First-principles data

Q: What does r2SCAN+rVV10 give for Fe2NbS3 (space group P21/m)?
A: The K0 is 36 GPa.